Calculated properties

## N_O in low-density a-InGaZnO₄ (5.24 g/cm³), O site originally coordinated by two Ga at 1.81 and 1.85 Å and one Zn at 2.01 Å
HSE06 (relaxed in HSE06) results
remark: a learned potential made the glass; not checked against measurements, and a related check on crystals missed; one site in one model; may include the glass's own relaxation; includes a lasting rearrangement of the glass
(0/-) charge transition level below the CBM: 0.67 eV
(+/-) charge transition level above the VBM: 1.57 eV
(0/-) charge transition level above the VBM: 1.88 eV